Computed values

According to DFT-PBE, ordered Ge₀.₅Si₀.₅C (R3m, rhombohedral) (+2.4% biaxial strain in the (0001) plane, other dimensions held) has a harmonic mean of the directional hole effective masses of 0.354 mₑ, a strain energy E_s of 18.84 meV atom⁻¹ and an avg. in-plane stress (+ = tension) of 10.07 GPa.

According to revTPSS, rock-salt SSr (Fm-3m, cubic) has a harmonic mean of the directional hole effective masses of 0.533 mₑ.

At the DFT (r2SCAN) level, zinc-blende BP (F-43m, cubic) (-1.2% biaxial strain in the (001) plane) shows a harmonic mean of the directional hole effective masses of 0.256 mₑ.

According to PBEsol+SOC, C₂SiZr (R3m, rhombohedral) has a harmonic mean of the directional hole effective masses of 0.723 mₑ.

At the DFT-PBEsol level, alpha-AlH₃ shows a harmonic mean of the directional hole effective masses of 1.044 mₑ, an arithmetic mean of the Voigt and Reuss shear moduli of 47.31 GPa, a Hill Young's modulus E_H of 99.91 GPa, an elastic stiffness c11 of 86.81 GPa and an elastic stiffness c12 of -9.53 GPa.

According to DFT (LDA), cubic InP (F-43m, cubic) has a harmonic mean of the directional hole effective masses of 0.084 mₑ. Measurements on it find a hole mass of 0.56 m_e (300 K).

According to SCAN, ordered AlP₀.₅Sb₀.₅ (P-4m2, tetragonal) has a harmonic mean of the directional hole effective masses of 0.253 mₑ.

At the DFT-PBEsol level, Ga₂HgTe₄ (I-4, tetragonal) (on the lattice of HgIn2Te4) shows a harmonic mean of the directional hole effective masses of 0.154 mₑ.